Simulation summary

Within PET-MAD-S 1.6 (machine-learned potential), TiPd₂In(101̄0) in #194 (3.8 Å film) is found to have a surface energy σ of 1.74 J m-2.
A Si-for-As substitution (SiAs) in Sr₂SbSnAs in #2 (1 in 6) was studied in DFT-HSE06, where its calculated width of the largest electronic gap close to E_F equals 0.442 eV, its calculated energy gap between occupied and unoccupied states equals 0.442 eV, its total spin moment per cell equals 1 Bohr magnetons and its max. atomic spin moment m_s equals 0.207 Bohr magnetons.